Within DFT-LDA, ordered Cd0.5Zn0.5S (space group P-4m2, No. 115) (under biaxial strain of +2.25% in the (001) plane) is found to have a calculated minimum direct band gap of 1.254 eV.